Task: estimate the harmonic transition-state theory on rev-vdW-DF2 result for the reaction Al(CH₃)₂ClF* + RuF₄* → Ru(CH₃)F₄* + Al(CH₃)ClF* on the Al/Ru-terminated RuAl(110) surface (remark: this method missed its lab check on barriers; an adsorbate has partly split; only an estimate, as no saddle converged; further bonds break past the saddle).
Answer: log10(k_f/s⁻¹) at 200 °C, per site at unit coverages 1.9, log10(k_f/s⁻¹) at 300 °C, per site at unit coverages 4.0 and log10(k_f/s⁻¹) at 400 °C, per site at unit coverages 5.4

Q: What does PBEsol on HSE06 geometries give for a substitutional Co impurity at the La site in hexagonal La₂O₃ [P3̄m1, trigonal] (charge -2, spin 1, about C1 symmetry, nucleus: La with 7 O at 2.36 to 2.80 Å, 4.02 Å from the atom with the most spin, mean of 2 alike)?
A: The Voronoi spin population of the atom is 0.003 electrons.

Task: estimate the r2SCAN+rVV10 with HSE06 band edges result for Rh on Mo's site in 3R-MoS2 [R3m] (remark: such peaks were too low in GaN).
Answer: luminescence band maximum for radiative capture of a hole by the defect with charge -1 0.65 eV

Task: estimate the rev-vdW-DF2 result for the dissociation of CH₃C(CH₂)(CH₃)N* into CH₃C(CH₂)CH₃* and N* on the Si-terminated Mo₃Si(110) surface precovered with 14.8 Si atoms/nm² (1.35 nm² cell) (remark: this method missed its lab check on clean surfaces' barriers; the surface itself rearranges; an adsorbed state may be short-lived; the layer has a lower arrangement that the search missed; the layer rearranges into a lower form than its reference; the barrier may be too low, as DFT didn't follow the whole path).
Answer: forward activation barrier from the adsorbed reactant 0.91 eV

Task: estimate the binary-encounter-Bethe (BEB) theory on G0W0 levels//ωB97X-D3(BJ) result for gaseous InMe(O2CH) (name: (formato)(methyl)indium) (remark: not checked against measurements).
Answer: total electron impact ionisation cross-section at 8 eV 0.00535 Å², total electron impact ionisation cross-section at 10 eV 0.261 Å², total electron impact ionisation cross-section at 12 eV 0.732 Å², total electron impact ionisation cross-section at 15 eV 1.88 Å², total electron impact ionisation cross-section at 20 eV 4.38 Å² and total electron impact ionisation cross-section at 30 eV 8.16 Å²

Task: estimate the DD-PBE0 on HSE06 geometries result for the complex formed by a substitutional P impurity at the N site and a substitutional Li impurity at the Ga site in wurtzite GaN [P6₃mc, hexagonal] (charge -1, spin 1/2, about C3v symmetry, nucleus: Ga with 4 N at 1.90 to 1.97 Å and 1 Li at 2.69 Å, 4.7 Å from the atom with the most spin, mean of 3 alike).
Answer: ⁶⁹Ga quadrupolar coupling constant C_Q -10.9 MHz and Voronoi spin population of the atom 0.005 electrons

Task: estimate the r2SCAN on HSE06 geometries result for the complex formed by a substitutional Ge impurity at the Zr site and a substitutional Cl impurity at the O site in baddeleyite (ZrO₂) (charge 0, spin 1/2, on the O site with 3 Zr at a mean 2.09 Å, about C1 symmetry, nucleus: O with 1 Ge at 1.99 Å and 2 Zr at 2.09 Å, 1.99 Å from the atom with the most spin) (remark: this charge is never the stable one; in a test radical the isotropic part was over 25% off the all-electron value).
Answer: isotropic part of the ¹⁷O hyperfine tensor -21.8 MHz and anisotropic part b of the ¹⁷O hyperfine interaction (A∥ = a_iso + 2b) -8.04 MHz

Task: estimate the PBE0-D3(BJ) on r2SCAN+rVV10 geometries result for one CH4 molecule in amorphous-phase GeS₂ (remark: not checked against measurements; a learned potential made the glass; in some cells the top is approximate, as no saddle converged, or what the saddle joins is unconfirmed, or the barrier is only a lower bound for its path, or one of the path's saddles is unconfirmed, so the barrier may be too low).
Answer: gas permeation barrier, taken as the maximum insertion energy along the easiest path through the glass with respect to the free gas (median of 5 supercells) 0.38 eV and activation energy for diffusion, from the most stable site to the top of the easiest path through the glass (median of 5 cells) 0.71 eV

Task: estimate the PBEsol on HSE06 geometries result for the complex formed by K at an interstitial site and a substitutional B impurity at the Si site in alpha-quartz SiO₂ (charge +1, spin 1/2, about C1 symmetry, nucleus: Si with 4 O at 1.59 to 1.65 Å, 1.65 Å from the atom with the most spin).
Answer: Voronoi spin population of the atom -0.008 electrons

Task: estimate the HSE06-D3(BJ)//r2SCAN+rVV10 with a ωB97M-V cluster correction result for the etch step (*Si)(*SiH)SiH2 + H(g) → (*Si)SiH3 + *SiH• (H• breaking the Si-Si chain bond; once the site has reacted with 1 H2) on H-terminated Si(110) (one H per surface Si atom) (1.25 nm² cell) (remark: not checked against measurements).
Answer: energy of reaction (infinitely separated reactants to product) -0.98 eV

Q: What does optB86b-vdW on r2SCAN geometries give for a substitutional In impurity at the W site in W₂C [P3̄1m, trigonal] (rich limits set by the pure elements or spontaneous vacancies, ignoring other compounds) (remark: not checked against measurements)?
A: The solution energy of In under W-rich conditions, relative to bulk In is 2.82 eV and the solution energy of In under C-rich conditions, relative to bulk In is 2.74 eV.

Task: estimate the PBE0-D3(BJ)/SMD//B3LYP-D4 with no outer waters result for the aqueous conversion of [MoO2(C3H2O4)(C3H3O4)(H2O)]⁻ (distorted octahedral, singlet, ligand bound by 3 carboxyl O, protonated at carboxyl O) to [MoO2(C3H3O4)2(OH)]⁻ (octahedral, singlet, ligand bound by 3 carboxyl O, protonated at carboxyl O ×2) (balanced by liquid water; ligand, in any protonation state: malonate) (remark: not checked against measurements).
Answer: ΔG°(25 °C) -1.7 kJ mol⁻¹

Task: estimate the r2SCAN+rVV10//rev-vdW-DF2 result for Al(CH3CH(CH2)CH3)2(Me-amd) adsorbed on Al-terminated NiAl(100) (Me-amd: N,N'-dimethylacetamidinate) (remark: the same calculation in rev-vdW-DF2 missed its lab check; some starts fell apart, so it may be short-lived).
Answer: adsorption energy (negative values indicate binding) -3.36 eV and formation energy referenced to solid Al and gas-phase CH₄, NH₃ and H₂ 6.28 eV

Q: What does r2SCAN+rVV10 give for an O atom (bonded to C; one of 2 alike) of intact adsorbed CoCp(CO)2 on bare GaAs(110) (coverage 0.74 per nm²)?
A: The bond distance R(O–C) is 1.15 Å and the height along the surface normal, measured from the adsorbate-free slab's topmost heavy atom is 1.8 Å.

Task: estimate the optB86b-vdW on r2SCAN geometries result for K migration by the vacancy mechanism in PtAl2 [Fm-3m] (on Al's site, paired with a vacancy of Al) (remark: not checked against measurements; the host rearranges differently round the pair and the lone vacancy).
Answer: binding energy of the solute–vacancy pair (positive values mean binding) 1.33 eV

Q: What does LDA on rescaled PBEsol geometries give for a (132)-oriented surface of Co [Fm3̄m, cubic] (unreconstructed, vicinal to (111)) (remark: not checked against measurements)?
A: The E_surf is 3.23 J/m^2.
Measurements on Co (Fm-3m) find a mean surface energy of 1.95 J/m² (solid at melting point).

Task: estimate the HSE06 on r2SCAN geometries result for an O atom (bonded to 3 In and 1 Ga; 3.85 Å from the defect) at an O vacancy holding one H (charge -1; as H on metal; the missing O was bonded to 1 In and 2 Zn; nearest metals Zn at 1.8 Å, Zn at 2.0 Å, In at 2.1 Å, In at 3.3 Å and Ga at 3.4 Å) in a-In–Ga–Zn–O with cation ratio In:Ga:Zn = 3:1:2 (remark: such values missed their lab check; a learned potential made the glass; it may ionize in a larger cell; metals trap two of the electrons, and in HSE06 such forms are almost never as stable as charge +1).
Answer: electric quadrupole coupling constant C_Q of the O-17 nucleus -2.46 MHz

Task: estimate the HSE06 ΔSCF on r2SCAN+rVV10 geometries result for a C atom (in C2H6In; bonded to 3 H and In; C-In 2.14 Å) of the adsorbed product of the step O-H* + InMe3 → O-InMe2* + CH4 on amorphous Al2O3 with 7.2 OH per nm² (coverage 0.90 per nm²) (remark: not checked against measurements; one small patch, and a learned potential made the glass; the surface is metastable, as it has a lower form; the product may have lower forms).
Answer: C 1s core-level shift relative to C bonded to 3 H and In in gas-phase InMe3 -0.52 eV

Task: estimate the HSE06 result for the complex formed by a substitutional Cl impurity at the C site and a C antisite on the Si site in 4H-SiC (in its lowest form at each charge) (remark: not checked against measurements).
Answer: variation in defect formation energy with Fermi level at the top of the valence band, charge state +1, isotropic volume change of -1.5% 26 meV, variation in defect formation energy with Fermi level at the top of the valence band, charge state +1, isotropic volume change of +1.5% -31 meV, E_form(ε_biax = -2%) − E_form(ε_biax = 0), (001) plane, q = +1, E_F = E_V 229 meV, E_form(ε_biax = +2%) − E_form(ε_biax = 0), (001) plane, q = +1, E_F = E_V -141 meV, strain-induced shift in formation energy for the lowest-energy defect orientation, uniaxial stress along [100], -1% strain, q = +1, E_F = E_VBM 12 meV and strain-induced shift in formation energy for the lowest-energy defect orientation, uniaxial stress along [100], +1% strain, q = +1, E_F = E_VBM -54 meV

Task: estimate the harmonic transition-state theory on rev-vdW-DF2 result for the reaction Ru(cymene)(tmm)* + O* → Ru(CH2C(CH)CH2)(cymene)* + OH* on Ru(0001) precovered with 5.0 O per nm² (1.59 nm² cell, cymene: p-cymene, tmm: trimethylenemethane) (remark: this method missed its lab check on clean surfaces' barriers; may be too fast, as any rise to the separated fragments isn't counted).
Answer: log10(k_f/s⁻¹) at 200 °C, per site at unit coverages 5.6, log10(k_f/s⁻¹) at 300 °C, per site at unit coverages 7.1 and log10(k_f/s⁻¹) at 400 °C, per site at unit coverages 8.1

Task: estimate the ωB97M-V//r2SCAN+rVV10 result for the ligand transfer O* + TaF5 → O-TaF4* + F*, which hands F to a top Hf atom (originally bonded to 6 O) on HfO₂(1̄11) (monoclinic phase, bare surface) (1.31 nm² cell) (remark: not checked against measurements; the ligand ends on another atom).
Answer: ΔE (separated reactants → product, best site) -3.76 eV

Task: estimate the LAK on r2SCAN geometries result for an O atom (bonded to 2 In, 1 Ga and 1 Zn; 3.93 Å from the defect) at an O vacancy holding one H (charge +1; as H on metal; the missing O was bonded to 1 In, 1 Ga and 2 Zn; nearest metals In at 2.0 Å, Zn at 2.1 Å, Zn at 2.3 Å, Ga at 2.5 Å and In at 3.6 Å) in a-In–Ga–Zn–O with cation ratio In:Ga:Zn = 3:2:1 (remark: such values missed their lab check; a learned potential made the glass; includes a lasting rearrangement of the glass).
Answer: electric quadrupole coupling constant C_Q of the O-17 nucleus -2.57 MHz

Q: What does PBEsol + non-self-consistent spin-orbit coupling on rescaled r2SCAN geometries give for an isolated 1.03 nm thick (100) slab of OsSi [Pm3̄m, cubic] (7 atomic layers, both faces Si-terminated, 300 K, current along [011]) (remark: not checked against measurements; functionals differ widely on its moments)?
A: The ballistic conductance per width G/W at -0.2 eV relative to the Fermi level is 9.47 G₀/nm, the ballistic conductance per width G/W at -0.1 eV relative to the Fermi level is 9.59 G₀/nm, the ballistic conductance per width G/W at +0.1 eV relative to the Fermi level is 10.8 G₀/nm and the ballistic conductance per width G/W at +0.2 eV relative to the Fermi level is 9.96 G₀/nm.

Q: What does LDA give for Gd-substituted polar orthorhombic HfO₂ with Gd on 12.5% of cation sites and 3.12% of the O sites vacant to compensate it (clamped to the polar phase's (001) plane at 0% biaxial strain, in its own lowest orientation, one quasi-random Hf28Gd4O62 cell) (remark: not checked against measurements)?
A: The energy relative to the polar o-phase (Pca2_1) film is 0.0 meV per formula unit.

Q: What does r2SCAN give for Li hopping between interstitial positions in TaB₂ [P6/mmm, hexagonal]?
A: The magnetic moment of Li in the lowest-energy state is 0 Bohr magnetons, the defect relaxation volume in the ground state is 15.2 Å³ and the shortest Li–B interatomic distance in the most stable configuration is 1.93 Å.

Q: What does HISS give for a Si vacancy near the Al₂O₃/Si(001) interface (3.0 Å into the Si from interface 2, the lower (001) face of Si against Al2O3, at a site bonded to 4 Si) (remark: one site in one model; one charge is only metastable; a nearby site is lower; a lower state of another sort isn't counted; the same calculation in HSE06 missed its lab check)?
A: The +2/+1 trap level above the silicon valence band edge is -0.15 eV.

Task: estimate the r2SCAN + harmonic transition-state theory result for a dangling bond on Si back-bonded to one Ge, one O and one Si near the interface between SiO₂ and Si₀.₅Ge₀.₅(001) strained to the Si lattice (0.7 Å into the Si0.5Ge0.5 from interface 2, total charge -1, reaction: Si-H + H in a bond of the channel → bare Si + H2) (remark: one path at one site in one model; the bonds that change differ from those named; only H's modes are counted, with one too many at the saddle; no tunnelling; the same calculation in HSE06 missed its lab check).
Answer: H/D KIE for the forward step at 125 °C 1.8 and H/D KIE for the forward step at 400 °C 1.3

Q: What does ωB97X-D3(BJ) give for the reactant complex of the gas-phase reaction Ru(cymene) + Si(OH)3(Si(OH)3) → Ru(Si(OH)3)2(cymene) (triplet; second reactant: a molecular model of an oxygen vacancy, which is an Si-Si bond; surface modeled: silica; cymene: p-cymene)?
A: The Ru–O bond length (additional bond between the reactants) is 2.25 Å, the Mayer bond index of the additional Ru–O bond joining the two reactants is 0.24, the Hirshfeld fragment charge (first reactant) is 0.07 e and the net spin population on the first reactant fragment is 1.86.

Task: estimate the rev-vdW-DF2 result for Ni(CH3CH(CH3)NC(CH3)NC(CH3)CH3)(iPr-amd) adsorbed on Al-terminated Ni2Al3(10-11) (iPr-amd: N,N'-diisopropylacetamidinate) (remark: some starts fell apart, so it may be short-lived).
Answer: smallest bond length between Ni of the adsorbate and Al of the surface 2.38 Å, smallest bond length between C of the adsorbate and Al of the surface 2.10 Å, smallest bond length between N of the adsorbate and Al of the surface 1.95 Å, longest intra-adsorbate C-C bond length 1.54 Å, longest C-N bond length in the adsorbate 1.55 Å and longest Ni-N bond length in the adsorbate 2.05 Å

Q: What does ωB97M-V/SMD//B3LYP-D4 give for H₃PO₄-assisted hydrolysis of the Si–N bond in the silicon nitride cluster model Si(OH)₃-NHSi(NH₂)₃ in aqueous solution (3 further explicit waters, etchant at 1 mol/L, associative path) (remark: this method missed its lab check)?
A: The ΔG_RC relative to isolated reactants (T = 25 °C) is -24.3 kJ mol⁻¹, the free energy of the Si–O bond-forming transition state TS1 relative to the isolated reactants at 25 °C is 23.6 kJ mol⁻¹, the relative Gibbs energy of intermediate 1 (adduct, 25 °C, separated reactants = 0) is 19.9 kJ mol⁻¹, the ΔG(IM2) relative to isolated reactants (adduct, T = 25 °C) is 39.4 kJ mol⁻¹, the relative Gibbs energy of the third transition state (hydrogen transfer, 25 °C, separated reactants = 0) is 41.4 kJ mol⁻¹ and the ΔG(INT3, adduct) vs. separated reactants at 25 °C is 12.1 kJ mol⁻¹.

Q: What does HSE06 on r2SCAN geometries give for an In atom (bonded to 5 O and 1 H; to 5 O without the defect; 1.96 Å from the defect) at interstitial H (charge -1; as H on metal; nearest metals In at 2.0 Å, In at 2.0 Å, Zn at 2.6 Å, Zn at 3.0 Å and Ga at 3.2 Å) in amorphous In-Ga-Zn oxide (In:Ga:Zn = 5:1:3) (remark: such values missed their lab check, which had only other elements; a learned potential made the glass; usually not the lowest form at this charge)?
A: The indium-115 quadrupolar coupling C_Q is 165 MHz.

Task: estimate the harmonic transition-state theory on optB88-vdW//rev-vdW-DF2 result for the reaction Co(tmeda)* → Co(CH3N(CH3)CH2CHN(CH3)CH3)* + H* on Co/Si-terminated CoSi2(110) (tmeda: tetramethylethylenediamine) (remark: the same calculation in rev-vdW-DF2 missed its lab check on barriers).
Answer: 200 °C forward rate constant, log10(k/s⁻¹) 6.7, 300 °C forward rate constant, log10(k/s⁻¹) 8.0, 400 °C forward rate constant, log10(k/s⁻¹) 8.9 and common logarithm of the rate constant of the back reaction in s⁻¹ per site, at 300 °C and unit coverages 4.9